DFT-PBE predicts that a neutral Zn-on-Mg antisite in MgZn3O4 (Pmm2) (32-atom cell, from the pure elements) has an E_form of 2.45 eV.
DFT (LDA) predicts that neutral As_Na in tetragonal NaZnAs (P4/nmm) (24-atom simulation cell, with respect to the elemental phases) (remark: doubtful: it includes the strain energy of another functional's geometry) has an E_form of 2.23 eV.
DFT-PBEsol predicts that a neutral Sn vacancy in ZrTiSn2S8 (C2/m) (24-atom cell, from the pure elements) has an E_form of 2.35 eV.
MACE-MPA-0 (machine-learned potential) gives neutral V_Te (site 3 of 5) in monoclinic MgZn₄Te₅ (Cm) (30-atom simulation cell, with respect to the elemental phases) an E_form of 3.24 eV.
PBE+D3 gives neutral V_As (next to 2 Al and 2 In) in orthorhombic InGaAlAs₃ (Imm2) (30-atom simulation cell, with respect to the elemental phases) (remark: doubtful: it includes the strain energy of another functional's geometry) an E_form of 2.80 eV.
DFT-PBEsol predicts that neutral V_O in baddeleyite-type TaNO (24-atom simulation cell, with respect to the elemental phases) (remark: doubtful: it includes the strain energy of another functional's geometry) has an E_form of 5.70 eV.
PET-MAD-S 1.6 (machine-learned potential) predicts that neutral Mgᵢ in trigonal dimagnesium plumbide (P3̄m1) (27-atom supercell, Mg-rich conditions) has an E_form of 0.75 eV.
PBE+D3(BJ) gives a neutral H interstitial in Mo4SSe7 (P3m1) (36-atom cell, from the pure elements) an E_form of 1.04 eV.
DFT-r2SCAN gives neutral V_Y in tetragonal YCuAs₂ (P4/nmm) (32-atom simulation cell, with respect to the elemental phases) an E_form of 5.09 eV.
DFT-PBE predicts that neutral Hᵢ in tetragonal Mg₄AlNbO₈ (I4̄) (28-atom simulation cell, with respect to the elemental phases) has an E_form of 1.55 eV.
DFT-r2SCAN gives neutral V_Mg (site 2 of 2) in triclinic Mg₂GaAl₃O₈ (P1) (28-atom simulation cell, with respect to the elemental phases) an E_form of 9.00 eV.
DFT-PBEsol predicts that neutral V_N (site 3 of 4) in trigonal InGa₃N₄ (P3m1) (32-atom simulation cell, with respect to the elemental phases) has an E_form of 2.93 eV.
MACE-MPA-0+D3(BJ) (machine-learned potential) gives a neutral Ti interstitial in Hf3TiS8 (P2/m) (24-atom cell, from the pure elements) an E_form of -2.43 eV.
MACE-MPA-0 (machine-learned potential) gives neutral Li_Pd in cubic LiPd₂Sb (Fm3̄m) (32-atom simulation cell, with respect to the elemental phases) an E_form of -0.02 eV.
DFT-PBE gives neutral V_N (site 1 of 6) in trigonal Y₃Sc₂AlN₆ (P3m1) (36-atom simulation cell, with respect to the elemental phases) an E_form of 2.47 eV.
DFT (LDA) predicts that a neutral O interstitial in Rh (Fm-3m) (27-atom cell, from the pure elements) (remark: doubtful: it includes the strain energy of another functional's geometry) has an E_form of 0.03 eV.
rev-vdW-DF2 predicts that neutral Te_Ga in trigonal Ge₂SbGaTe₅ (P3m1) (36-atom simulation cell, with respect to the elemental phases) has an E_form of 0.58 eV.
PET-OMAD-S (machine-learned potential) predicts that neutral As_Ga in rhombohedral GaBAs₂ (R3m) (28-atom simulation cell, with respect to the elemental phases) has an E_form of 1.54 eV.
PET-OMat-S (machine-learned potential) gives neutral V_Zr in tetragonal hafnium zirconate (I4₁/a) (24-atom simulation cell, with respect to the elemental phases) an E_form of 15.93 eV.
BLYP gives neutral Li_Ti in natisite-type lithium titanosilicate (36-atom simulation cell, with respect to the elemental phases) (remark: doubtful: it includes the strain energy of another functional's geometry) an E_form of 10.15 eV.
DFT-PBEsol gives a neutral As vacancy (next to 2 Al, 1 Ga and 1 In) in InGaAl4As6 (P2) (24-atom cell, from the pure elements) (remark: doubtful) an E_form of 3.06 eV.
DFT-PBEsol predicts that neutral Rh_Sc in B2 ScRh (32-atom supercell, Rh-rich conditions) has an E_form of 0.17 eV.
DFT-PBE gives neutral V_Si (site 2 of 2) in trigonal Ge₂Si (P3m1) (24-atom supercell, Ge-rich conditions) an E_form of 2.23 eV.
DFT-PBE gives neutral V_O (site 7 of 8) in triclinic Hf₃ZrO₈ (P1) (24-atom simulation cell, with respect to the elemental phases) an E_form of 6.22 eV.
SevenNet-l3i5 (machine-learned potential) predicts that neutral V_Ba in orthorhombic barium dichloride (Pnma) (24-atom supercell, Cl-rich conditions) has an E_form of 0.72 eV.
DFT-PBE predicts that neutral V_In in orthorhombic InAlAsSb (Pmm2) (32-atom simulation cell, with respect to the elemental phases) (remark: doubtful) has an E_form of 2.09 eV.
DFT-PBEsol predicts that neutral Asᵢ in trigonal GaAlNAs (P3m1) (36-atom simulation cell, with respect to the elemental phases) has an E_form of 0.99 eV.
DFT-PBEsol gives a neutral Zn vacancy in Hg2ZnTe3 (C2) (24-atom cell, from the pure elements) an E_form of 1.47 eV.
vdW-DF-cx predicts that neutral V_Al (site 5 of 5) in monoclinic Ti₂NbAl₉ (C2/m) (36-atom simulation cell, with respect to the elemental phases) (remark: doubtful: it includes the strain energy of another functional's geometry) has an E_form of 2.74 eV.
DFT-PBEsol gives neutral Al_Sb (site 1 of 2) in monoclinic AuAlSb₄O₁₂ (P2/m) (36-atom simulation cell, with respect to the elemental phases) (remark: doubtful: it includes the strain energy of another functional's geometry) an E_form of -3.66 eV.
rev-vdW-DF2 predicts that neutral Hᵢ in monoclinic Pb₂AlNbO₆ (Pm) (30-atom simulation cell, with respect to the elemental phases) (remark: doubtful: it includes the strain energy of another functional's geometry) has an E_form of 1.32 eV.
DFT-PBEsol gives neutral V_Ge in cubic germanium(IV) nitride (I4̄3d) (28-atom supercell, Ge-rich conditions) an E_form of 8.20 eV.